Formula, Symmetry, Case, Method, Remark, Electron effective mass m* [m0], experiment
trigonal ordered SnS₁.₂₅Se₀.₇₅, "P3m1, no. 156", -, PBE+D3(BJ), doubtful: the gap is so narrow that the bands may be inverted, 0.33, -
tetragonal La₂YAl₃O₉, "P4/mmm, no. 123", -, PBE, -, 0.56, -
monoclinic ScAl₃O₆, "Cm, no. 8", "+1% biaxial strain in the (100) plane, other dimensions held", PBE, doubtful, 1.64, -
triclinic Se₅S, "P1, no. 1", +1% uniaxial strain along [001], GLLB-SC, -, 0.29, -
diamond (C), -, "-1.5% biaxial strain in the (001) plane, other dimensions held", GFN1-xTB (tight binding), -, 0.36, "unstrained C (diamond, Fd-3m): electron mass 0.386 m_e (single crystal, conductivity, time-resolved cyclotron resonance)"
YSeH, P-6m2, "+1.5% biaxial strain in the (0001) plane, other dimensions held", LDA, -, 0.27, -
tetragonal Ba₂AlTaO₆, "P4/mmm, no. 123", -, SCAN, doubtful, 0.43, -
trigonal LaLuO₃, "P3m1, no. 156", -, PBE, doubtful, 1.33, -
orthorhombic Sc₃TaO₇, "C222₁, no. 20", -, PBE, -, 1.48, -
SnMgSiGeN4, Cm, +2% biaxial strain in the (001) plane, LDA, -, 0.57, -
orthorhombic CsPbBr₃, -, -, LDA, -, 0.59, -
orthorhombic CaBaZr₂O₆, "Amm2, no. 38", -, LDA, -, 0.62, -